First-principles data

HfF2I2 [Cmmm, orthorhombic], P = 1.5 GPa by DFT-LDA (remark: doubtful) => electron effective mass 1.07 m₀
lutetium trifluoride [P-3m1, trigonal], (0001) biaxial strain, ε∥ = +2.4%, ε⊥ = 0 by GGA-PBE => electron effective mass 0.52 m₀
Sb2SeTe2, freestanding sheet, +2.4% in-plane biaxial strain by r²SCAN => electron effective mass 0.11 m₀
Sc2TaNbO8 [C2, monoclinic], in the Y2TaNbO8 lattice by GGA-PBE => electron effective mass 1.77 m₀
Li2TaNbO6 [R3], -2% uniaxial strain along [0001] by GLLB-SC (remark: doubtful) => electron effective mass 1.71 m₀
Mg2CdZn3O6 [P3m1, trigonal], (11-20) biaxial strain, ε∥ = +2%, ε⊥ = 0 by GGA-PBE => electron effective mass 0.20 m₀
Sc2TaBiO8 [I-4], on the lattice of Sc2TaNbO8 by r2SCAN+rVV10 => electron effective mass 1.16 m₀
ScInGa2O6 [R3, rhombohedral] by DFT-LDA => electron effective mass 0.30 m₀
diselenium dibromide [Aea2, orthorhombic] by rev-vdW-DF2 => electron effective mass 0.68 m₀
ScAlBN3 [P3m1, trigonal] by GGA-PBEsol (remark: doubtful) => electron effective mass 2.37 m₀
GeSi2 [P3m1], +1% uniaxial strain along [0001] by GGA-PBEsol => electron effective mass 0.27 m₀
LaPbAlTiO6 [P42/mmc, tetragonal], biaxially strained by -2% in the (001) plane by GGA-PBEsol (remark: doubtful) => electron effective mass 1.26 m₀
NaCrO2 [C2/m], +1.5% biaxial strain in the (001) plane by mBJ (remark: doubtful) => electron effective mass 1.90 m₀
WSeTe [P63mc, hexagonal] by rev-vdW-DF2 => electron effective mass 0.46 m₀
Ga6AlAs7 [R3m], +1.5% uniaxial strain along [1-100] by GGA-PBEsol => electron effective mass 0.03 m₀
Al2Zr2O7 [C2/m, monoclinic], P = 12 GPa by GGA-PBEsol => electron effective mass 0.63 m₀
Mg5ZnS6 [C2/m, monoclinic] by WC => electron effective mass 0.37 m₀
MgLaLuO4 [I4mm] by GGA-PBEsol => electron effective mass 0.54 m₀
HfSi3C4 [P3m1, trigonal], P = 15 GPa by GGA-PBE (remark: doubtful) => electron effective mass 0.81 m₀
LuInTa2O8 [P2, monoclinic], (001) biaxial strain, ε∥ = +3%, ε⊥ = 0 by GGA-PBEsol => electron effective mass 2.09 m₀
Y2InGaO6 [P-6m2], +2% uniaxial strain along [11-20] by r²SCAN => electron effective mass 0.41 m₀
GeCP2H5I3 [Amm2], on the lattice of SnCP2H5I3 by PBE+D3(BJ) => electron effective mass 0.34 m₀
InGa6AlN8 [Cm, monoclinic], ε_[100] = +3%, uniaxial by PBEsol+D3(BJ) => electron effective mass 0.15 m₀
thorium titanate [C2/c, monoclinic], +1% strain along the [010] axis, no transverse cell relaxation by r2SCAN+rVV10 => electron effective mass 3.15 m₀
SrAlGeH [P3m1, trigonal] by GGA-PBE => electron effective mass 0.22 m₀
Cd2SSe [I212121], +2% biaxial strain in the (001) plane by GGA-PBEsol => electron effective mass 0.07 m₀
KLiO8I2 [R-3m, rhombohedral], P = 2.5 GPa by GLLB-SC => electron effective mass 0.62 m₀
ZnSiS3 [Cc], +3% uniaxial strain along [001], other dimensions held by GGA-PBEsol => electron effective mass 0.68 m₀
cubic KCdF3 [Pm-3m], at 6 GPa by r²SCAN => electron effective mass 0.47 m₀
GaAlSb2 [P3m1, trigonal] by GGA-PBEsol (remark: doubtful: the gap is so narrow that the bands may be inverted) => electron effective mass 0.04 m₀
Sc4In3N7 [C2/m, monoclinic], ε_[010] = +2%, uniaxial by r²SCAN => electron effective mass 0.85 m₀
BaSrTiPbO6 [Pmm2, orthorhombic], biaxially strained by +1.6% in the (001) plane by TPSS => electron effective mass 0.46 m₀